{"formula": "Nb5VW4", "sg": "P4/mmm", "xc": "HSE12", "calculated E_gap [eV]": 0.0}
{"formula": "PbGe2Se2Te", "sg": "No. 8", "xc": "DFT-LDA", "calculated E_gap [eV]": 0.3}